{"compound": "α-Al2O3", "space_group": "R-3c", "system": "Zn on Al's site next to a vacancy of Al, charge -1, spin 3/2, about C1 symmetry, nucleus: O with 4 Al at 1.86 to 2.07 Å, 4.86 Å from the atom with the most spin", "method": "DD-PBE0 on HSE06 geometries", "remark": "the ground state is unsure", "¹⁷O Fermi contact term [MHz]": -12.4, "anisotropic part b of the ¹⁷O hyperfine interaction (A∥ = a_iso + 2b) [MHz]": -7.62, "¹⁷O quadrupole coupling constant [MHz]": 3.32, "Voronoi spin population of the atom [electrons]": 0.129}
{"compound": "monoclinic HfO2", "system": "Zr(Hf)-W(Hf), charge +1, spin 1/2, about C1 symmetry, nucleus: O with 1 W at 1.95 Å and 2 Hf at 2.12 to 2.21 Å, 1.95 Å from the atom with the most spin", "method": "DD-PBE0 on HSE06 geometries", "¹⁷O Fermi contact term [MHz]": 0.33, "anisotropic part b of the ¹⁷O hyperfine interaction (A∥ = a_iso + 2b) [MHz]": -5.74, "¹⁷O quadrupole coupling constant [MHz]": -2.80, "Voronoi spin population of the atom [electrons]": 0.036}
{"compound": "monoclinic ZrO2", "system": "Y(Zr)-Ti(Zr), charge 0, spin 1/2, about C1 symmetry, nucleus: O with 3 Zr at 2.18 to 2.22 Å and 1 O at 2.33 Å, with the most spin", "method": "HSE06", "remark": "a lower, rearranged state exists", "¹⁷O Fermi contact term [MHz]": -52.2, "anisotropic part b of the ¹⁷O hyperfine interaction (A∥ = a_iso + 2b) [MHz]": -112, "¹⁷O quadrupole coupling constant [MHz]": -11.8, "asymmetry of the EFG tensor": 0.09, "Voronoi spin population of the atom [electrons]": 0.717, "Ns↑ − Ns↓ in the atom's PAW sphere [electrons]": 0.012}